Q: What does GGA-PBEsol give for neutral Vac_Cd (site 4 of 5) in Cd5ZnS3Se3 (space group Cm, no. 8) (periodic cell with 24 atoms) (remark: doubtful)?
A: The total magnetization of the cell is 0.440 Bohr magnetons and the maximum atom-resolved spin moment is 0.101 Bohr magnetons.

Q: What does EV93 give for neutral Vac_Ge in Co3GaGe2 (space group P6/mmm, no. 191) (periodic cell with 36 atoms) (remark: doubtful)?
A: The total magnetization of the cell is 8.018 Bohr magnetons.

Q: What does HSEsol give for Zn_Au in AuCr4GaS8 (space group F-43m, no. 216) (substitution level 1/4) (remark: not the ground state)?
A: The total magnetization of the cell is 47.25 Bohr magnetons and the maximum atom-resolved spin moment is 2.902 Bohr magnetons.

Task: estimate the r²SCAN result for Rh substituting for Si in beta-Si3N4 (space group P63/m) (1 in 18).
Answer: total magnetization of the cell 1 Bohr magnetons and maximum atom-resolved spin moment 0.436 Bohr magnetons

Q: What does BEEF-vdW give for neutral Vac_O (site 4 of 7) in ThTa2O7 (space group P-1, no. 2) (periodic cell with 40 atoms) (remark: doubtful: the moment doesn't fit the electron count, so bands are partly filled on this k-mesh)?
A: The total magnetization of the cell is 0.667 Bohr magnetons and the maximum atom-resolved spin moment is 0.125 Bohr magnetons.

Q: What does LDA give for Se substituting for Ta in wolframite-type ScTaO4 (space group P2/c) (1 in 4)?
A: The total magnetization of the cell is 0.975 Bohr magnetons and the maximum atom-resolved spin moment is 0.146 Bohr magnetons.

Q: What does mBEEF give for neutral Sc_i in ScGaAlN3 (space group Cmc2_1, no. 36) (periodic cell with 24 atoms)?
A: The total magnetization of the cell is 1 Bohr magnetons and the maximum atom-resolved spin moment is 0.144 Bohr magnetons.

Q: What does GGA-PBEsol give for Sb_Zr in monoclinic zirconium oxide (substitution level 1/16)?
A: The total magnetization of the cell is 1 Bohr magnetons and the maximum atom-resolved spin moment is 0.180 Bohr magnetons.